DFT results

| Formula | Symmetry | Case | Theory | Remark | Formation energy from the elements [eV per atom] |
|---|---|---|---|---|---|
| TaPt3Se8 (tantalum platinum selenide) | P2/m, no. 10 | - | WC | doubtful: it includes the strain energy of another functional's geometry | -0.40 |
| Zn2HgSeTe2 | P3m1, no. 156 | - | WC | - | -0.27 |
| GaB3N3As | Pmm2, no. 25 | - | SevenNet-l3i5 (machine-learned potential) | doubtful: it includes the strain energy of another functional's geometry | -0.20 |
| Sn4SSe3 | Cc, no. 9 | - | MACE-MPA-0 (machine-learned potential) | doubtful: it includes the strain energy of another functional's geometry | -0.43 |
| Co2NiSn6 intermetallic | P-3m1, no. 164 | - | DFT (LDA) | - | -0.20 |
| GeS2O6 | P21/c, no. 14 | - | DFT-PBEsol | doubtful: it includes the strain energy of another functional's geometry | -1.31 |
| Nd3Mn8Ge4 (neodymium manganese germanide) | P63mc, no. 186 | - | DFT-PBE | - | -0.30 |
| Mg5STe4 | R3m, no. 160 | - | DFT-r2SCAN | - | -1.13 |
| Ba3ZnP2O | P4/mmm, no. 123 | - | DFT-PBE | - | -1.27 |
| Hf3Ge3N8 | R3, no. 146 | - | vdW-DF-C09 | - | -0.96 |
| Mo2Re2S7Se | P3m1, no. 156 | - | DFT (LDA) | doubtful: it includes the strain energy of another functional's geometry | -0.74 |
| MgCo3V4O12 (magnesium cobalt vanadium oxide) | C2/m, no. 12 | - | PBE+U | - | -2.09 |
| TaTi5C4Si2 | P-3m1 | - | DFT-PBE | doubtful: it includes the strain energy of another functional's geometry | -0.87 |
| HfNbTe4 (hafnium niobium telluride) | P2/m, no. 10 | - | DFT-PBE | doubtful: it includes the strain energy of another functional's geometry | -0.60 |
| Y2Co2O3S3 | P-4m2, no. 115 | - | PW91 | doubtful: it includes the strain energy of another functional's geometry | -1.52 |
| Sr2HfMnO6 (strontium hafnium manganese oxide) | I4/m, no. 87 | - | DFT-r2SCAN | doubtful: it includes the strain energy of another functional's geometry | -3.19 |
| LaCuOTe | P4/nmm | - | DFT-r2SCAN | - | -2.12 |
| GaAlAsSb | P3m1, no. 156 | - | DFT-PBE | - | -0.26 |
| Pb2HfTiO6 (lead hafnium titanium oxide) | Pmm2, no. 25 | - | SevenNet-0 (machine-learned potential) | - | -2.47 |
| NbBSi2 | R3m, no. 160 | - | DFT-PBEsol | - | 0.03 |
| Mn2Fe3PdNi4 intermetallic | P4mm, no. 99 | - | SevenNet-0 (machine-learned potential) | - | 0.04 |
| PbNdZnTaO6 | F-43m | - | DFT-PBE | - | -2.22 |
| CoBiSbTe4 | - | two-dimensional (2D) nanosheet | DFT-PBE | - | -0.03 |
| L10 NiCu | P4/mmm, no. 123 | - | DFT-PBE | doubtful: it includes the strain energy of another functional's geometry | 0.08 |